clean m-HfO2(-111), surface Hf atom (bonded to 6 O, and to Cl of the adsorbate; 0.9 Å below the adsorbate-free surface's top heavy atom) beside the adsorbed product of the step MoO2Cl2 → MoO2Cl* + Cl*, surface coverage 0.76 nm⁻²; HSE06 ΔSCF on r²SCAN+rVV10 geometries (remark: its lab check passed, but had no case like this; the product may have lower forms; less sure for a transition metal in a compound); Hf 4f7/2 relative binding energy (substrate line set to zero) 0.52 eV